ordered Hf0.5Zr0.5O2 in Cmmm, at 6 GPa by hybrid DFT (HSE06) => calculated minimum direct band gap 5.294 eV
WMo3SSe7 in P3m1, at 4.5 GPa by rVV10 => volume 19.5 Å^3/atom